Simulation summary

The reaction GeH3(g) + H* → GeH4(g) (abstraction by a radical) at a surface Ge atom on hydrogen-terminated Ge(111) surface (surface cell area 1.25 nm²) was studied in HSE06-D3(BJ)//r²SCAN+rVV10 with a CCSD(T) cluster correction (remark: r2SCAN+rVV10 missed its lab check on barriers), where its barrier height referenced to the adsorbed state equals 0.29 eV, its transition-state energy relative to the separated reactants equals 0.07 eV, its barrier for the back reaction of the adsorbed products equals 0.83 eV and its overall barrier height, largest energy difference between any state and a later, higher one, counting desorption equals 0.29 eV.

the decomposition of adsorbed MoO(OH) to adsorbed MoO and OH over the Mo/N-terminated (001) surface of β-Mo2N was studied in RPBE//rev-vdW-DF2, where its energy barrier for the surface reaction from the adsorbed initial state equals 1.45 eV.

the reaction EtCpH* → (EtCp)* + H* on Si-terminated NiSi2(111) (EtCpH: 1-ethylcyclopentadiene) was studied in optB88-vdW//rev-vdW-DF2 (remark: the same calculation in rev-vdW-DF2 missed its lab check), where its energy barrier for the surface reaction from the adsorbed initial state equals 1.08 eV and its E_TS relative to the gas-phase reactant equals -0.43 eV.

Within scalar-relativistic ωB97M-V, a free pair of neutral barium and lanthanum atoms (most stable electronic state found, E = 0 for the dissociated atoms) (remark: not checked against measurements) is found to have an interaction energy ΔE_int at 1.4 Å of 87.56 eV, an interaction energy ΔE_int at 1.5 Å of 62.22 eV, an interaction energy ΔE_int at 1.6 Å of 43.45 eV, an interaction energy ΔE_int at 1.8 Å of 20.97 eV, an interaction energy ΔE_int at 2 Å of 9.712 eV and an interaction energy ΔE_int at 2.2 Å of 4.070 eV.

Within r²SCAN+rVV10, tetragonal (P42/nmc) ZrO2 with La on 6.25% of the cation sites and compensating vacancies on 1.56% of the O sites (clamped to the polar phase's (111) plane at +2% biaxial strain, in its own lowest orientation, one quasi-random Zr30La2O63 cell) (remark: this method missed its lab check; the tetragonal cell is distorted, and is tetragonal only on average) is found to have an ε_r^S (static, mean) of 38.0, an out-of-plane static permittivity at fixed strain, fourfold axis about 55° from the film normal of 29.0, an ε_min^S (static, smallest principal value) of 21.0, an ε_2^S (static, ε_1^S ≤ ε_2^S ≤ ε_3^S, principal values) of 34.4 and a largest principal static dielectric constant at fixed strain of 58.7.

Si2(a) → 2 Si(a) over Mo(321) was studied in harmonic transition-state theory on r²SCAN+rVV10//rev-vdW-DF2 (remark: the same calculation in rev-vdW-DF2 missed its lab check on barriers), where its log10(k_rev/s⁻¹) at 300 °C, per site at unit coverages equals 7.7.

The reaction C5H14NSi* + H2O → SiMe3(NMe2) + OH* at a full inhibitor layer of (dimethylamino)trimethylsilane (bound by SiMe3(NMe2) → SiC5H14N* + ½ H2; 1.8 per nm²) on bare platinum(111) (surface cell area 1.67 nm², p = 10 Pa) was studied in transition-state theory on rev-vdW-DF2//r²SCAN+rVV10 (remark: r2SCAN+rVV10 missed its lab check on layers' densities and losses), where its activation energy of the reaction from the adsorbed state, from the local Arrhenius slope at 250 °C equals 1.32 eV, its log10 of the surface reaction rate constant relative to the adsorbed state, k in s⁻¹, T = 250 °C equals -1.5, its log10 of the backward rate constant (s⁻¹) at 250 °C equals 6.1, its Arrhenius activation energy of the gaseous product's desorption step, 250 °C equals 0.86 eV, its decadic logarithm of the rate constant for release of the gaseous product from the surface in s⁻¹ at 250 °C equals 10.6 and its log10 of the reaction probability per surface collision at 250 °C equals -14.4.

the gas-phase reaction HfF4(PMe3) → HfF4 + PMe3 was studied in ωB97M(2)//PBE0-D3(BJ) (remark: not checked against measurements), where its ΔH_diss(298 K) of the bond equals 88.1 kJ/mol.

Within LDA on r²SCAN+rVV10 geometries, a free-standing (101) film of 8 cation layers cut from polar orthorhombic (Pca21) Hf0.5Zr0.5O2 (polar axis c, Hf and Zr in alternate planes, with 2 H2O taken up on each face per 37 Å² cell) (remark: not checked against measurements; includes the effect of the field from its faces' net charge; it may have no barrier to the lower form; only metastable) is found to have a surface excess energy per unit area relative to the parent crystal and gaseous H2O at 0 K, averaged over both sides of 0.352 J/m2 and an E_rel w.r.t. monoclinic P21/c bulk and H2O(g) at 0 K of 144.4 meV per cation.

Within transition-state theory on rev-vdW-DF2//r²SCAN+rVV10, the reaction C4H10O3P* + H2O → BuPO3H2 + OH* at a full inhibitor layer of butylphosphonic acid (bound by BuPO3H2 → PC4H10O3* + ½ H2; 5.7 per nm²) on bare ruthenium(0001) (surface cell area 1.57 nm², p = 10 Pa) (remark: r2SCAN+rVV10 missed its lab check on layers' densities and losses; a higher saddle may lie on the way; a lower path may exist; other bonds change too) is found to have a log10 of the backward rate constant (s⁻¹) at 250 °C of 10.8.

The reaction N-H* + SiH3(NSi2H6) → N-SiH2(NSi2H6)* + H2 (first ligand exchange) on β-Si3N4(0001) with 6.0 NH2 and 6.0 NH per nm² (1.50 nm² cell) was studied in ωB97M-V//r²SCAN+rVV10 with a CCSD(T) cluster correction (remark: not checked against measurements; includes a rearrangement after desorption), where its desorption energy of the gaseous product equals -0.06 eV.

the Rh(CH2CHCH2)3 adsorbate on the Al/Rh-terminated RhAl(110) facet was studied in detailed balance with unit sticking on r²SCAN+rVV10//rev-vdW-DF2 (remark: the same calculation in rev-vdW-DF2 missed its lab check on binding energies), where its lg(k_des/s⁻¹) at T = 200 °C equals 6.7, its lg(k_des/s⁻¹) at T = 300 °C equals 8.5 and its lg(k_des/s⁻¹) at T = 400 °C equals 9.8.